Simulation summary

r²SCAN+rVV10 gives a 5-atom W cluster on α-cristobalite SiO2(101) with 4.9 single silanols per nm² (lowest form found, unreacted with the surface) (remark: this method missed its lab check; may include a change of the surface itself; rests on an intact structure that is metastable against reacting with the surface) an Eb/n relative to isolated adatoms (positive = attractive) of 4.26 eV, an energy cost of splitting off one atom as an isolated adatom of 6.43 eV, an E_form per atom (vs. bulk metal) of 3.85 eV, an E_bind per atom, free-atom reference (positive = stable) of 4.50 eV and a splitting energy into 3-atom + 2-atom adsorbed clusters of 7.50 eV.
rev-vdW-DF2//r²SCAN+rVV10 predicts that the reaction [C5HF6O2]* + Hf(NMe2)4 → NMe2* + [C5HF6O2]Hf(NMe2)3 (Hf(NMe2)4 = tetrakis(dimethylamido)hafnium) at a full inhibitor layer of hexafluoroacetylacetone (enol) (bound by Hhfac + NH2* → C5HO2F6* + NH3; 1.7 per nm²), less one molecule per cell, on amorphous Si3N4 with surface densities of 4.3 NH2 and 4.3 NH per nm² (1.16 nm² periodic slab model) (remark: not checked against measurements; its edge-sharing tetrahedra may be unusually reactive; one patch of a glass that a learned potential made; the slab has a lower form) has a reaction energy to the adsorbed products, relative to the separated reactants of -1.75 eV and a reaction energy from the separated reactants to the separated products of -0.91 eV.
r²SCAN+rVV10 on rescaled r²SCAN geometries predicts that fluorine trapped by the nitrogen vacancy in cubic TiN (Fm-3m, no. 225) (remark: not checked against measurements) has a log₁₀ cv for 50% F trapping at 100 °C (cv in vacancies per host atom) of -78.5, a log₁₀ cv for 50% F trapping at 400 °C (cv in vacancies per host atom) of -43.9 and a log₁₀ cv for 50% F trapping at 800 °C (cv in vacancies per host atom) of -27.9.
r²SCAN-D4//ωB97X-D3(BJ) gives the WF(OH)⁺ + F + 2e⁻ channel in electron ionization of gaseous WF2(OH) (remark: not checked against measurements; a ground state's spin is unsure) a thermochemical threshold at 0 K of 13.05 eV.